Simulation summary

- WS₂, 6 layers, AbA/CaC/BcB/CaC/AbA/BcB stacking, sites lettered from the bottom, anions in capitals: LDA (remark: not checked against measurements) atom-averaged electrostatic potential of layer 2 minus that of layer 1 (counting from the bottom) 91.3 mV, atom-averaged electrostatic potential of layer 3 minus that of layer 2 (counting from the bottom) 78.0 mV, atom-averaged electrostatic potential of layer 4 minus that of layer 3 (counting from the bottom) -77.9 mV, atom-averaged electrostatic potential of layer 5 minus that of layer 4 (counting from the bottom) -78.6 mV, atom-averaged electrostatic potential of layer 6 minus that of layer 5 (counting from the bottom) -91.4 mV